Computed values

We ran revPBE on Hf₂Zr₃NbN₆ in P3m1 and found that its density of states within about 0.4 eV of the Fermi level is 0.281 states/eV per atom.

When InGa₆N₂Sb₅ in R3m is calculated with r2SCAN, the density of states within about 0.4 eV of the Fermi level is 0.128 states/eV per atom.

When FePtAuNi in Pmmm (at 8 GPa) is calculated with PBE, the density of states within about 0.4 eV of the Fermi level is 0.948 states/eV per atom and the largest spin moment on one atom is 3.145 μB.

We ran WC on MnCoNi₂ in Pmmm (-1.5% uniaxial strain along [001]) and found that its density of states within about 0.4 eV of the Fermi level is 1.287 states/eV per atom and its largest spin moment on one atom is 2.890 μB.

We ran vdW-DF-cx on PbHfCl₆ in Pmma (remark: doubtful) and found that its density of states within about 0.4 eV of the Fermi level is 0.299 states/eV per atom.

We ran PBEsol on Hf₂TiC₃ in P2/m (-3.6% biaxial strain in the (001) plane, other dimensions held) and found that its density of states within about 0.4 eV of the Fermi level is 0.143 states/eV per atom and its mean in-plane stress, positive in tension is -26.26 GPa.

When Ge₃Ga₂Te₆ in R3m (+3% biaxial strain in the (0001) plane, other dimensions held) is calculated with LDA, the density of states within about 0.4 eV of the Fermi level is 0.347 states/eV per atom.

When CrTi₄NbN₆ in P3̄m1 is calculated with optB86b-vdW, the density of states within about 0.4 eV of the Fermi level is 0.442 states/eV per atom, the spin polarisation near the Fermi level is 2.60 % and the largest spin moment on one atom is 2.134 μB.

When Lu₂Zn₁₇ in R3̄m (+1.6% biaxial strain in the (0001) plane) is calculated with r2SCAN, the density of states within about 0.4 eV of the Fermi level is 0.216 states/eV per atom, the energy relative to the unstrained cell is 4.899 meV/atom and the mean in-plane stress, positive in tension is 3.179 GPa.

When NaSi₅ in P4̄2₁m is calculated with PBEsol (remark: doubtful: the k-mesh, or the interpolation on it, may be too coarse), the density of states within about 0.4 eV of the Fermi level is 0.229 states/eV per atom.

We ran AM05 on Mg10GeBi in C2 (+2.4% biaxial strain in the (001) plane) and found that its density of states within about 0.4 eV of the Fermi level is 0.436 states/eV per atom and its mean in-plane stress, positive in tension is 1.320 GPa.

We ran WC on Ca₂InGe in Fmmm (on the lattice of Ca2CdGe) and found that its density of states within about 0.4 eV of the Fermi level is 0.461 states/eV per atom.

We ran r2SCAN on RuNb₃O₈ in Immm (on the lattice of HfNb3O8) and found that its density of states within about 0.4 eV of the Fermi level is 0.286 states/eV per atom.

We ran PBE+D2 on SbBN₂ in P6̄2m and found that its density of states within about 0.4 eV of the Fermi level is 0.367 states/eV per atom.

When HfTi₃V₂N₆ in Pmm2 is calculated with LDA, the density of states within about 0.4 eV of the Fermi level is 0.548 states/eV per atom.

We ran r2SCAN on WMo₃N₄ in P6₃mc (at 2.5 GPa) and found that its density of states within about 0.4 eV of the Fermi level is 0.367 states/eV per atom.